Calculated properties

We ran CCSD(T)//ωB97X-D3(BJ) on the gas-phase dissociative ionization e⁻ + InMeI → InMe⁺ + I + 2 e⁻ (remark: not checked against measurements) and found that its minimum energy thermochemically required for the reaction at 0 K is 8.97 eV.
We ran a collision-limit estimate on r2SCAN-D4//PBE0-D3(BJ) on the gas-phase reaction GeH2Cl2 → GeH2Cl + Cl (remark: not checked against measurements) and found that its upper bound on log10(k∞/s⁻¹) at 200 °C is -26.1, its upper bound on log10(k∞/s⁻¹) at 300 °C is -18.6 and its upper bound on log10(k∞/s⁻¹) at 400 °C is -13.3.
When an As dangling bond, one As, one Ga and one In backbond, near the Al2O3/In0.5Ga0.5As(001) interface with As-terminated In0.5Ga0.5As (1.4 Å into the In0.5Ga0.5As from interface 2, the lower As-terminated (001) face of In0.5Ga0.5As against Al2O3, total charge 0, reaction: among the atoms of As• + HF, a step that breaks As-H and forms As-H) is calculated with r2SCAN+rVV10 (remark: one path at one site in one model; a more direct path may be much lower; more than one step, with one saddle converged; the products have a lower arrangement; not checked against measurements), the reverse energy barrier is 2.05 eV.
We ran r2SCAN+rVV10 on one N2 molecule in hydrogenated a-SiCN containing 39 atom % H (Si36N22C28H54 supercell) (guest in the most stable position of one cell, its centre 2.2 Å from the nearest atom of the empty glass, nearest guest–host pair N–H at 2.47 Å) (remark: not checked against measurements; the glass is a bond-switching model) and found that its incorporation energy relative to the isolated gas species (negative if bound) is -0.11 eV and its zero-point vibrational energy (ZPVE) correction to the solution energy is 0.03 eV.
We ran r2SCAN+rVV10 on the reaction MoO2(acac)2 → C10H13MoO6* + H* (by C-H scission; MoO2(acac)2 = bis(acetylacetonato)dioxomolybdenum) at a full inhibitor layer of butanethiol (bound by BuSH → C4H9S* + ½ H2; 5.9 per nm²) on clean (110) surface of molybdenum (surface cell area 1.54 nm²) (remark: not checked against measurements; from a constrained structure, not a true saddle; the inhibitors move aside, over an unknown barrier) and found that its ETS relative to the separated reactants is 4.09 eV, its activation barrier from the adsorbed state is 4.90 eV and its ΔETS, inhibited minus uninhibited surface, each at its best site is 10.62 eV.
When the reaction GeH3Cl(g) → GeH3* + Cl* (dissociative adsorption) at the two atoms of one dimer (bare Si and bare Si) on otherwise Cl-passivated Si(001)-(2 × 1) surface (cell area 2.36 nm²) is calculated with r2SCAN+rVV10 (remark: so low a frequency is only rough), the lower bound on the magnitude of the TS imaginary frequency is 158 1/cm.
When BOH adsorbed on Ru(0001) is calculated with rev-vdW-DF2, the shortest adsorbate-to-substrate B–Ru bond distance is 2.14 angstrom, the r(B–O) within the adsorbate is 1.35 angstrom and the r(O–H) within the adsorbate is 0.97 angstrom.
When the reaction [C11H19O2]* + HfCp(NMe2)3 → NMe2* + [C11H19O2]Hf(C5H5)(NMe2)2* (HfCp(NMe2)3 = (cyclopentadienyl)tris(dimethylamido)hafnium) at a full inhibitor layer of 2,2,6,6-tetramethyl-3,5-heptanedione (enol) (bound by Hthd + OH* → C11H19O2* + H2O; 1.7 per nm²), less one molecule per cell, on amorphous HfO2 with 6.7 OH per nm² (1.19 nm² cell) is calculated with rev-vdW-DF2//r2SCAN+rVV10 (remark: not checked against measurements; from a constrained structure, not a true saddle; one patch of a glass that a learned potential made), the ETS relative to the separated reactants is 1.72 eV and the activation barrier from the adsorbed state is 2.63 eV.
We ran ωB97M-V//r2SCAN+rVV10 on iPrOH adsorbed on Si0.5Ge0.5(100)-(2×1), with one H on each dimer atom (not dissociated, surface concentration 0.82E14 cm-2) (remark: not checked against measurements; one random arrangement of the alloy) and found that its ΔE_ads (negative means binding) is -0.44 eV.
We ran PBEsol on Cu_4 on single-layer WSe2 (lowest-energy structure found, unreacted with the surface) (remark: the same calculation in r2SCAN+rVV10 missed its lab check) and found that its average adatom–adatom binding energy per atom of the cluster, isolated-adatom reference (positive = attractive) is 0.87 eV, its energy cost of splitting off one atom as an isolated adatom is 1.36 eV, its energy per atom relative to the bulk metal is 1.83 eV, its cluster binding energy per atom with respect to atoms in vacuum (> 0 if bound) is 2.25 eV and its fragmentation energy, N → 2 + 2 atoms, both fragments adsorbed is 1.35 eV.
We ran r2SCAN on rescaled PBEsol geometries on a self-supporting film (orientation (100), thickness 0.71 nm) of CoAl (Pm-3m) (5 atomic layers, Al-terminated on both sides, T = 300 K, transport along [010]) (remark: not checked against measurements) and found that its conductance per unit width in the ballistic limit (Fermi energy shifted by -0.2 eV) is 7.17 G₀/nm, its conductance per unit width in the ballistic limit (Fermi energy shifted by -0.1 eV) is 6.77 G₀/nm, its conductance per unit width in the ballistic limit (Fermi energy shifted by +0.1 eV) is 6.97 G₀/nm and its conductance per unit width in the ballistic limit (Fermi energy shifted by +0.2 eV) is 7.37 G₀/nm.
When the reaction Si-O + H2 → Si-H + H-O of one molecule with one Si-O bond in amorphous SiO2 (at one 1.63 Å bond picked as typical, with the attacked Si bonded to 4 O, and the leaving O to 2 Si at an angle of 128° to the bond, with the molecule beside it, before it reacts) is calculated with r2SCAN+rVV10 (remark: a learned potential made the glass), the Bader atomic charge Q of the attacked silicon centre is 3.26 e, the Bader charge of the leaving oxygen is -1.64 e, the q_Bader(attacking H of the molecule) is 0.01 e and the Bader charge of the transferred hydrogen is -0.01 e.